DFT results

## NdTm3S6 (P21/m)
r2SCAN meta-GGA results
elastic tensor component C46: -0.6 GPa